Calculated properties

Calculations on tetragonal B2BaIr2 (101) in I4/mmm (11.1 Å thick film) with DFT-PBEsol yield a density of states within about 0.2 eV of the Fermi energy of 0.444 states/eV per atom.

With DFT-PBEsol, we obtain for the (100) surface of V7Co in I4/mmm (4.1 Å film) a density of states within about 0.2 eV of the Fermi energy of 1.652 states/eV per atom.

Calculations on tetragonal AgRuScY in P4mm with DFT-PBEsol yield a density of states within about 0.2 eV of the Fermi energy of 0.612 states/eV per atom, a Hill shear modulus of 40.87 GPa, a modulus of elasticity (Hill average) of 108.0 GPa, a C11 of 181.7 GPa, a C12 of 59.63 GPa and a C13 of 75.38 GPa.

Calculations on the (0001) surface of ScIr2Ga4 in R-3m (20.7 Å film) with vdW-DF-cx yield a density of states within about 0.2 eV of the Fermi energy of 0.501 states/eV per atom.

With DFT-HSE06, we obtain for trigonal Cu2HfP2 (11-20) in P-3m1 (9.4 Å thick film) a density of states within about 0.2 eV of the Fermi energy of 0.097 states/eV per atom.

With DFT-r2SCAN, we obtain for the (10-10) surface of ScPd2AgGa2 in P-3m1 (7.6 Å film) a density of states within about 0.2 eV of the Fermi energy of 0.576 states/eV per atom.

Calculations on tetragonal Ru4VZr5 (101) in P4/mmm (12.7 Å thick film) with DFT-HSE06 yield a density of states within about 0.2 eV of the Fermi energy of 0.283 states/eV per atom and a largest on-site spin moment of 2.706 μ_B.

With BEEF-vdW, we obtain for tetragonal Cu3In in I4/mmm a density of states within about 0.2 eV of the Fermi energy of 0.267 states/eV per atom.

Calculations on a two-dimensional structure of rhombohedral GeTe3Ti in R-3 (layer number N = 1) with DFT (LDA) yield a density of states within about 0.2 eV of the Fermi energy of 0.638 states/eV per atom and a largest on-site spin moment of 0.000 μ_B.

Calculations on tetragonal Ag4Cu (110) in I4/m (13.4 Å thick film) with DFT-PBEsol yield a density of states within about 0.2 eV of the Fermi energy of 0.285 states/eV per atom.

Calculations on tetragonal La2MgN2 in I4/mmm with MS0 yield a density of states within about 0.2 eV of the Fermi energy of 0.342 states/eV per atom.

With DFT-HSE06, we obtain for hexagonal CrMoN4Ta2 (11-20) in P-6m2 (5.7 Å thick film) a density of states within about 0.2 eV of the Fermi energy of 0.211 states/eV per atom and a DOS spin polarization near E_F of 8.25 %.

Calculations on the (10-10) surface of MnFeAs in P-62m (10.7 Å film) with r²SCAN+rVV10 yield a density of states within about 0.2 eV of the Fermi energy of 0.404 states/eV per atom, a DOS spin polarization near E_F of 18.71 % and a largest on-site spin moment of 3.756 μ_B.

Calculations on tetragonal MoNZr (100) in P4/nmm (4.8 Å thick film) with DFT-PBEsol yield a density of states within about 0.2 eV of the Fermi energy of 0.979 states/eV per atom.

Calculations on Ti2PS2 in R-3m with HSE06+D3(BJ) yield a density of states within about 0.2 eV of the Fermi energy of 0.385 states/eV per atom.

With HSE12s, we obtain for a (001) slab of Se (elemental selenium) (thickness ~11 Å, Te replacing the outermost Se atoms) (remark: doubtful: the cells may differ in a second way, such as a distortion that only some of them made, so their differences needn't come from the stated change) a density of states within about 0.2 eV of the Fermi energy of 0.274 states/eV per atom.

With r²SCAN+SOC, we obtain for tetragonal V3W5 (110) in P4/mmm (4.4 Å thick film) a density of states within about 0.2 eV of the Fermi energy of 1.330 states/eV per atom.

Calculations on Au4In2Sb in R-3m with DFT-HSE06 yield a density of states within about 0.2 eV of the Fermi energy of 0.338 states/eV per atom.

Calculations on the (101) surface of TaNb4Mn5 in P4/mmm (11.9 Å film) with DFT-PBEsol yield a density of states within about 0.2 eV of the Fermi energy of 0.806 states/eV per atom.

With r²SCAN+SOC, we obtain for orthorhombic SnZr3 (001) in Cmcm (7.7 Å thick film) a density of states within about 0.2 eV of the Fermi energy of 1.282 states/eV per atom.

With MS0, we obtain for a (110) slab of Ca3Ga4Si2 (≈8-Å-thick layer, indices in the ordered crystal's lattice basis) a density of states within about 0.2 eV of the Fermi energy of 0.469 states/eV per atom.

With DFT-r2SCAN, we obtain for the (010) surface of SnHgS2 in P-1 (10.4 Å film) a density of states within about 0.2 eV of the Fermi energy of 0.382 states/eV per atom.

Calculations on trigonal CHf2N3Ta2 (11-20) in P-3m1 (4.6 Å thick film) with DFT-PBEsol yield a density of states within about 0.2 eV of the Fermi energy of 0.685 states/eV per atom.

Calculations on the (100) surface of CrIr2Rh in I-4m2 (7.5 Å film) with DFT-r2SCAN yield a density of states within about 0.2 eV of the Fermi energy of 1.183 states/eV per atom, a DOS spin polarization near E_F of 35.85 % and a largest on-site spin moment of 3.526 μ_B.